Computed values

Q: What does r²SCAN+U give for Ni2FeSbO6 in R3?
A: The volume is 10.5 Å³ per atom.

Task: estimate the r²SCAN result for Pd2Al3O7 in P3, No. 143.
Answer: shear modulus 87 GPa and Young's modulus 229 GPa

Task: estimate the r²SCAN+rVV10 result for HgGaTeSeI in Cm.
Answer: density 6.29 g/cm³ and cohesive energy 2.51 eV/atom

Q: What does r²SCAN give for KSrTiRuO6 in F-43m?
A: The density is 5.20 g/cm³ and the cohesive energy is 5.50 eV/atom.

Task: estimate the r²SCAN result for Fe15Pd in Pm-3m, No. 221.
Answer: volume 12.0 Å³ per atom

Task: estimate the r²SCAN+rVV10 result for ZrTaV2Se6 in P21.
Answer: density 6.83 g/cm³, energy above competing phases 53 meV/atom, cohesive energy 5.19 eV/atom and states at Fermi level 0.32 per eV per atom

Task: estimate the r²SCAN result for NbF (niobium monofluoride) in P21/c, No. 14.
Answer: magnetic moment 0.00 μB per atom

Task: estimate the r²SCAN result for NdY2ZrCr6Mn2Al6C6 in Cm, No. 8.
Answer: bulk modulus 123 GPa

Task: estimate the PBEsol result for HfPtGe in Pnma, No. 62.
Answer: bulk modulus 194 GPa

Task: estimate the r²SCAN+rVV10 result for In20As11N9 in P21, No. 4 (non-spin-polarized).
Answer: formation energy -0.21 eV per atom

Q: What does r²SCAN+rVV10 give for LiGeTe2 in R-3m, No. 166?
A: The magnetic moment is 0.00 μB per atom.

Q: What does r²SCANh give for SrHfTa2O6 in Pmmm, No. 47?
A: The formation energy is -3.16 eV per atom.

Task: estimate the r²SCAN result for Zn3BN3 in P63/m.
Answer: formation energy -0.37 eV per atom

Task: estimate the r²SCAN result for Fe4CoBe20Al5 in I-4, No. 82.
Answer: formation energy -0.22 eV per atom

Task: estimate the r²SCAN+rVV10 result for ordered CaSn0.5Ge2.5Se4 in Cmmm, No. 65.
Answer: energy above competing phases 82 meV/atom and states at Fermi level 0.01 per eV per atom

Q: What does r²SCAN+rVV10 give for Pt2ZrSe4 in P-3m1, No. 164?
A: The density is 8.55 g/cm³, the energy above competing phases is 50 meV/atom, the cohesive energy is 5.00 eV/atom and the states at Fermi level is 0.30 per eV per atom.

Task: estimate the r²SCAN+U result for MgW3O8 in C2/m, No. 12.
Answer: density 8.58 g/cm³ and energy above competing phases 24 meV/atom

Task: estimate the r²SCAN result for LaAgRuO4 in P21/c.
Answer: largest atomic moment 1.21 μB, magnetisation 0.00 T, size of the spin polarisation at Fermi level 31 % and lead of parallel spins over the best other order -12 meV per magnetic atom

Task: estimate the r²SCAN+U result for CuHgO2 in C2/m, No. 12.
Answer: magnetic moment 0.00 μB per atom

Task: estimate the r²SCAN result for SiB5C in C2/m.
Answer: formation energy 0.00 eV per atom

Task: estimate the r²SCAN result for Cr3SnC in Cmcm, No. 63.
Answer: density 6.85 g/cm³, cohesive energy 4.17 eV/atom and states at Fermi level 0.539 per eV per atom

Task: estimate the r²SCAN result for zinc silicate-II.
Answer: shear modulus 47 GPa and Young's modulus 127 GPa

Task: estimate the r²SCAN, Reuss's bound at 300 K result for BeWN2 in R3m, No. 160.
Answer: Reuss bulk modulus at 300 K by r2SCAN 296.6 GPa

Q: What does r²SCAN+rVV10 give for VAu5BeSb3 in Cm, No. 8?
A: The largest atomic moment is 2.10 μB, the magnetisation is 0.00 T, the size of the spin polarisation at Fermi level is 3 % and the lead of parallel spins over the best other order is -163 meV per magnetic atom.